Formula; Space group; Method; Remark; Formation energy from the elements [eV per atom]; measured
TaMoS2Se2; No. 187; DFT (PBE); doubtful: it includes the strain energy of another functional's geometry; -0.8; -
SrTiO3; No. 160; DFT (PBE); -; -3.1; SrTiO3 (Pm-3m): formation enthalpy -3.46 eV/atom
LaScAl2O6; No. 121; DFT (PBEsol); -; -3.3; -
GeSi4C4Sn; No. 160; PET-MAD-S 1.6 (machine-learned potential); doubtful: it includes the strain energy of another functional's geometry; -0.1; -
Ge2Ga2Te5; No. 164; DFT (LDA); doubtful: it includes the strain energy of another functional's geometry; -0.1; -
SbPbS2; No. 194; DFT (r2SCAN); -; -0.1; -
Al4PN3; No. 215; DFT (PBEsol); -; -1.0; -
AlB7P8; No. 187; PBE+D3(BJ); -; 0.1; -